Calculated properties

- Bi₂GeO₅ (Pnma): the Bethe-Salpeter equation (on r2SCAN's bands) BSE binding energy of the lowest singlet exciton 0.311 eV, energy spacing from the lowest singlet exciton (S_1) to the first nondark one 102 meV